With r2SCAN+U, we obtain for KNiCoF6 [Pmmm] a cell volume per atom of 13.4 Å^3/atom.